Compound & Symmetry & Functional & Remark & Result \\
\hline
ScTe2 & P-3m1 & a search for surface states (r2SCAN+rVV10, from the crystal's gap and with no slab) & with no slab calculated & theoretical surface electronic gap from a semilocal exchange-correlation functional 0.00 eV \\
Ba$_2$Mg(BO$_3$)$_2$ & R$\bar{3}$m & r2SCAN+U, at the excited state's structure & - & depth of the Ce³⁺ 5d level below the conduction band minimum 2.00 eV \\
CuIn$_3$As$_2$Se$_2$ & P$\bar{4}$m2 & r2SCAN+rVV10 & - & magnetic moment 0.00 μB/atom \\
IrB$_2$ (iridium diboride) & Pmmn & r²SCAN & - & shear modulus μ 105 GPa; modulus of elasticity 282 GPa \\